{"formula": "antiperovskite Cr₃PtN", "case": "N-site B (B_N), 1-in-8 replacement", "xc": "PBEsol", "electronic DOS in a window of about ±0.4 eV centered on the Fermi energy [states/eV per atom]": 1.226, "spin polarization near the Fermi level [%]": -0.34, "maximum local spin moment [μB]": 0.316}
{"formula": "NbMo₃Al₂C₂", "sg": "P3m1", "xc": "vdW-DF", "electronic DOS in a window of about ±0.4 eV centered on the Fermi energy [states/eV per atom]": 0.526}
{"formula": "VRuCoSi₃", "sg": "R3m", "case": "neutral H interstitial defect (Hᵢ), supercell size: 24 atoms", "xc": "rev-vdW-DF2", "electronic DOS in a window of about ±0.4 eV centered on the Fermi energy [states/eV per atom]": 0.532}
{"formula": "MgScAu", "sg": "P6̄2m", "case": "Au-site Pt (Pt_Au) (next to 3 Mg and 6 Sc), 1-in-9 replacement", "xc": "r2SCAN-L", "electronic DOS in a window of about ±0.4 eV centered on the Fermi energy [states/eV per atom]": 0.819}
{"formula": "Pt₂Se₃Te", "sg": "P2/m", "xc": "BEEF-vdW", "electronic DOS in a window of about ±0.4 eV centered on the Fermi energy [states/eV per atom]": 0.316}
{"formula": "Al₂NP", "sg": "P4̄m2", "case": "N-site O (O_N), 1-in-8 replacement", "xc": "r2SCAN", "electronic DOS in a window of about ±0.4 eV centered on the Fermi energy [states/eV per atom]": 0.059}
{"formula": "MgYCu₄", "sg": "F4̄3m", "case": "Cu-site Au (Au_Cu), 1-in-16 replacement", "xc": "rev-vdW-DF2", "electronic DOS in a window of about ±0.4 eV centered on the Fermi energy [states/eV per atom]": 0.454}
{"formula": "HfTiN₂", "sg": "R3̄m", "case": "neutral Hf vacancy (V_Hf), supercell size: 28 atoms", "xc": "r2SCAN", "electronic DOS in a window of about ±0.4 eV centered on the Fermi energy [states/eV per atom]": 0.286}
{"formula": "KTiS2", "sg": "R3m", "case": "neutral S vacancy (site 2 of 2), 28-atom cell", "xc": "r2SCAN", "electronic DOS in a window of about ±0.4 eV centered on the Fermi energy [states/eV per atom]": 0.590}
{"formula": "Hf2Zr4CN5", "sg": "Pmmm", "case": "neutral Zr vacancy (site 1 of 3), 48-atom cell", "xc": "N12", "electronic DOS in a window of about ±0.4 eV centered on the Fermi energy [states/eV per atom]": 0.289}
{"formula": "B2 RuAl", "case": "Al-site Re (Re_Al), 1-in-16 replacement", "xc": "optB88-vdW", "electronic DOS in a window of about ±0.4 eV centered on the Fermi energy [states/eV per atom]": 0.669}
{"formula": "LaAg₂Sn₂", "sg": "P4/nmm", "xc": "vdW-DF-cx", "electronic DOS in a window of about ±0.4 eV centered on the Fermi energy [states/eV per atom]": 0.396}